DFT results

crystal, case, functional, remark, ν_O-H (harmonic) [cm-1], length of the O–H bond [Å], Bader atomic charge of H [e]
low-density a-InGaZnO4 (4.75 g/cm³) with interstitial H, "charge +1, as a hydroxyl whose O is bonded to Zn at 2.09 Å, Zn at 2.11 Å, In at 2.26 Å, with the next O 2.14 Å from H", r2SCAN meta-GGA, a learned potential made the glass; this method's wavenumbers just missed their lab check, 3601, 0.975, 0.60